Calculated properties

[optB88-vdW//rev-vdW-DF2] cleavage reaction N2H4(a) → 2 NH2(a) on the CH2CHCHCH2-covered Mo(110) facet (1.8 CH2CHCHCH2 per square nanometre), A = 1.12 nm² (remark: the same calculation in rev-vdW-DF2 missed its lab check on clean surfaces' barriers; the layer has a lower arrangement that the search missed; any barrier to entering the layer is left out): apparent activation barrier, referenced to the gas-phase reactant = -1.20 eV